Computed values

| Compound | Symmetry | Functional | Remark | Mixing energy relative to SiO₂ and GeO₂ in the P3221 structure [meV atom⁻¹] |
|---|---|---|---|---|
| Si₂GeO₆ | C2 | LAK | doubtful: it includes the strain energy of another functional's geometry | 12.68 |